Simulation summary

Experimentally, unstrained AlAs (F-43m) has a smallest direct gap of 3.02 eV (298 K, at zone centre). HSE06@PBE gives zinc blende aluminum arsenide (space group F4̄3m, no. 216) (+1.5% shear deformation between [001] and [110]) a theoretical minimum direct band gap of 2.472 eV. PBE+D3(BJ) predicts that Sn2GeSiO8 (space group I-4) (+1.6% biaxial strain in the (110) plane) has a theoretical minimum direct band gap of 1.361 eV. r2SCAN predicts that SnSi₇C₈ (space group P3m1, no. 156) has a theoretical minimum direct band gap of 2.714 eV. In experiments on MgTiO3 (R-3), the band gap is 3.7 eV (298 K). GW (G₀W₀@PBE) gives cubic perovskite magnesium titanate a theoretical minimum direct band gap of 2.879 eV.